Simulation summary

transition-state theory on rev-vdW-DF2//r2SCAN+rVV10 gives the reaction Hf(NEtMe)4 → C12H31HfN4* + H* (by C-H scission; Hf(NEtMe)4 = tetrakis(ethylmethylamido)hafnium) at a full inhibitor layer of acetylacetone (enol) (bound by Hacac → C5H7O2* + ½ H2; 2.7 per nm²) on clean Cu(111) (in-plane cell area 1.48 nm², pressure of the gas 10 Pa) (remark: not checked against measurements; the inhibitors move aside, over an unknown barrier; with estimated vibrations) a log10 of the rate constant of the reaction from the adsorbed state in s⁻¹ (250 °C) of -2.0.
transition-state theory on ωB97M-V//r2SCAN+rVV10 gives the reaction O-[C4H12NSi]* + HfCl4 → O-HfCl3* + [C4H12NSi]Cl at a full inhibitor layer of bis(dimethylamino)dimethylsilane (bound by SiMe2(NMe2)2 + H* → SiC4H12N* + C2H7N; 2.1 per nm²), less one molecule per cell, on a-SiO2 with an OH site density of 4.1 sites/nm² (in-plane cell area 1.45 nm², pressure of the gas 10 Pa) (remark: not checked against measurements; one patch of a glass that a learned potential made; the reference layer relaxed to a lower form; the slab has a lower form; with estimated vibrations) a log10 of the rate constant of the reaction from the adsorbed state in s⁻¹ (250 °C) of -6.3.
transition-state theory on ωB97M-V//r2SCAN+rVV10 predicts that the reaction O-[C5H13O2Si]* + Hf(NEtMe)4 → O-Hf(NEtMe)3* + [C5H13O2Si]NEtMe* (Hf(NEtMe)4 = tetrakis(ethylmethylamido)hafnium) at a full inhibitor layer of trimethoxy(propyl)silane (bound by Si(nPr)(OMe)3 + H* → SiC5H13O2* + CH4O; 2.5 per nm²), less one molecule per cell, on a-HfO2 with an OH site density of 6.7 sites/nm² (in-plane cell area 1.19 nm², pressure of the gas 10 Pa) (remark: not checked against measurements; an unconfirmed saddle; crowded by its periodic images; one patch of a glass that a learned potential made; with estimated vibrations) has a log10 of the rate constant of the reaction from the adsorbed state in s⁻¹ (250 °C) of -4.8.
transition-state theory on rev-vdW-DF2//r2SCAN+rVV10 predicts that the reaction [C5H14NSi]* + Ta(NtBu)(NMe2)3 → NMe2* + [C5H14NSi]Ta(NtBu)(NMe2)2* (Ta(NtBu)(NMe2)3 = (tert-butylimido)tris(dimethylamido)tantalum) at a full inhibitor layer of (dimethylamino)trimethylsilane (bound by SiMe3(NMe2) → SiC5H14N* + ½ H2; 2.0 per nm²) on clean W(110) (in-plane cell area 1.48 nm², pressure of the gas 10 Pa) (remark: not checked against measurements; from a constrained structure, not a true saddle; with estimated vibrations) has a log10 of the rate constant of the reaction from the adsorbed state in s⁻¹ (250 °C) of -16.8.
transition-state theory on optB88-vdW//r2SCAN+rVV10 predicts that the reaction GaCl3 → GaCl2* + Cl* at a full inhibitor layer of (dimethylamino)trimethylsilane (bound by SiMe3(NMe2) → SiC5H14N* + ½ H2; 2.0 per nm²) on clean Mo(110) (in-plane cell area 1.54 nm², pressure of the gas 10 Pa) (remark: not checked against measurements; a lower path may exist; from a constrained structure, not a true saddle; the inhibitors move aside, over an unknown barrier; the top may be a constrained point on the way into the layer; with estimated vibrations) has a log10 of the rate constant of the reaction from the adsorbed state in s⁻¹ (250 °C) of -4.6.
transition-state theory on optB88-vdW//r2SCAN+rVV10 gives the reaction [C2H3O2]* + Ru(EtCp)(NC4H4) → EtCp* + [C2H3O2]Ru(NC4H4) (Ru(EtCp)(NC4H4) = (ethylcyclopentadienyl)(pyrrolyl)ruthenium) at a full inhibitor layer of acetic acid (bound by AcOH + NH2* → C2H3O2* + NH3; 4.3 per nm²), less one molecule per cell, on amorphous Si3N4 with surface densities of 4.3 NH2 and 4.3 NH per nm² (in-plane cell area 1.16 nm², pressure of the gas 10 Pa) (remark: not checked against measurements; from a constrained structure, not a true saddle; its edge-sharing tetrahedra may be unusually reactive; one patch of a glass that a learned potential made; the slab has a lower form; with estimated vibrations) a log10 of the rate constant of the reaction from the adsorbed state in s⁻¹ (250 °C) of -36.7.
transition-state theory on optB88-vdW//r2SCAN+rVV10 predicts that the reaction Hf(NEtMe)4 → Hf(NEtMe)3* + NEtMe* (with further changes of bonds; Hf(NEtMe)4 = tetrakis(ethylmethylamido)hafnium) on clean (001) surface of C54-TiSi2 (in-plane cell area 1.57 nm², pressure of the gas 10 Pa) (remark: r2SCAN+rVV10 missed its lab check on sticking probabilities; includes a rearrangement of the surface; its electronic state is in doubt; other bonds change too; the saddle may be that of another motion; the slab has a lower form) has a log10 of the rate constant of the reaction from the adsorbed state in s⁻¹ (250 °C) of 8.9.
transition-state theory on optB88-vdW//r2SCAN+rVV10 gives the reaction MoOF4 → MoF4* + O* on clean Ru(0001) (in-plane cell area 1.01 nm², pressure of the gas 10 Pa) (remark: r2SCAN+rVV10 missed its lab check on sticking probabilities; a lower path may exist; a structure isn't fully relaxed; an unconfirmed saddle; the adsorbed molecule has a nearly broken bond; with estimated vibrations) a log10 of the rate constant of the reaction from the adsorbed state in s⁻¹ (250 °C) of 9.1.
transition-state theory on rev-vdW-DF2//r2SCAN+rVV10 predicts that the reaction O-H* + RuO4 → O* and (RuO4·H)* on amorphous MoO3 with an OH density of 4.1 nm⁻², as a model of native Mo oxide (in-plane cell area 1.46 nm², pressure of the gas 10 Pa) (remark: this method missed its lab check on sticking probabilities; a lower path may exist; one patch of a glass that a learned potential made; with estimated vibrations) has a log10 of the rate constant of the reaction from the adsorbed state in s⁻¹ (250 °C) of 1.9.
transition-state theory on HSE06-D3(BJ)//r2SCAN+rVV10 predicts that the reaction Mo(CO)6 → Mo(CO)5* + CO at a full inhibitor layer of acetylacetone (enol) (bound by Hacac + OH* → C5H7O2* + H2O; 3.6 per nm²) on a-Al2O3 with an OH site density of 7.2 sites/nm² (in-plane cell area 1.11 nm², pressure of the gas 10 Pa) (remark: not checked against measurements; a surface atom is drawn up, over an unknown barrier; an unconfirmed saddle; one patch of a glass that a learned potential made; the slab has a lower form; with estimated vibrations) has a log10 of the rate constant of the reaction from the adsorbed state in s⁻¹ (250 °C) of -7.0.
transition-state theory on HSE06-D3(BJ)//r2SCAN+rVV10 predicts that the reaction Mo(MeCp)(CO)2(NO) → Mo(CO)2(NO)* + MeCp* (opening one of the surface's Si-Si bonds; Mo(MeCp)(CO)2(NO) = dicarbonyl(methylcyclopentadienyl)(nitrosyl)molybdenum) on Si(100)-(2×1), with one H on each dimer atom (1.18 nm² cell, gas at 10 Pa) (remark: r2SCAN+rVV10 missed its lab check on sticking probabilities; a lower path may exist; with estimated vibrations) has a log10 of the rate constant of the reaction from the adsorbed state in s⁻¹ (250 °C) of -13.5.
transition-state theory on optB88-vdW//r2SCAN+rVV10 predicts that the reaction Mo(PhEt)2 → Mo(PhEt)* + PhEt* (Mo(PhEt)2 = bis(ethylbenzene)molybdenum) at a full inhibitor layer of butanal (bound by butanal → C4H7O* + ½ H2; 5.6 per nm²) on bare TiN(100) (1.78 nm² cell, gas at 10 Pa) (remark: not checked against measurements; a structure isn't fully relaxed; a surface atom is drawn up, over an unknown barrier; from a constrained structure, not a true saddle; its electronic state is in doubt; the inhibitors move aside, over an unknown barrier; with estimated vibrations) has a log10 of the rate constant of the reaction from the adsorbed state in s⁻¹ (250 °C) of -64.4.
transition-state theory on optB88-vdW//r2SCAN+rVV10 predicts that the reaction MoOCl3* + H2 → MoHCl3(OH)* on AlN(0001) (3 NH2 + 1 NH3 on every four surface Al atoms) with the surface product of N-H* + MoOCl4 → N-MoOCl3* + HCl (in-plane cell area 1.00 nm², pressure of the gas 10 Pa) (remark: not checked against measurements; the polar slab has an unscreened field; the precursor's own reaction is doubtful; the reference surface relaxed to a lower form; with estimated vibrations) has a log10 of the rate constant of the reaction from the adsorbed state in s⁻¹ (250 °C) of -9.4.
transition-state theory on optB88-vdW//r2SCAN+rVV10 gives the reaction [C6H6N]* + Hf(NMe2)4 → NMe2* + [C6H6N]Hf(NMe2)3 (Hf(NMe2)4 = tetrakis(dimethylamido)hafnium) at a full inhibitor layer of aniline (bound by aniline + OH* → C6H6N* + H2O; 4.2 per nm²), less one molecule per cell, on Cu2O(100) slab with 5.6 bridge-bonded OH per nm² (native Cu oxide model) (in-plane cell area 1.43 nm², pressure of the gas 10 Pa) (remark: not checked against measurements; a higher saddle may lie on the way; an unconfirmed saddle; with estimated vibrations) a log10 of the rate constant of the reaction from the adsorbed state in s⁻¹ (250 °C) of -15.6.
transition-state theory on ωB97M-V//r2SCAN+rVV10 predicts that the reaction O-H* + Ru(EtCp)2 → O-Ru(EtCp)* + EtCpH (Ru(EtCp)2 = bis(ethylcyclopentadienyl)ruthenium) at a full inhibitor layer of bis(dimethylamino)dimethylsilane (bound by SiMe2(NMe2)2 + H* → SiC4H12N* + C2H7N; 2.3 per nm²) on hydroxylated m-ZrO2(-111) with 4.5 bridging OH/nm² (in-plane cell area 1.33 nm², pressure of the gas 10 Pa) (remark: not checked against measurements; from a constrained structure, not a true saddle; the reference layer relaxed to a lower form; with estimated vibrations) has a log10 of the rate constant of the reaction from the adsorbed state in s⁻¹ (250 °C) of -53.9.
transition-state theory on rev-vdW-DF2//r2SCAN+rVV10 gives the reaction RuCpEt(CO)2 → Ru(C5H5)Et(CO)* + CO (RuCpEt(CO)2 = dicarbonyl(cyclopentadienyl)(ethyl)ruthenium) on a-TiO2 with an OH site density of 4.1 sites/nm² (in-plane cell area 1.46 nm², pressure of the gas 10 Pa) (remark: this method missed its lab check on sticking probabilities; one patch of a glass that a learned potential made; with estimated vibrations) a log10 of the rate constant of the reaction from the adsorbed state in s⁻¹ (250 °C) of -6.8.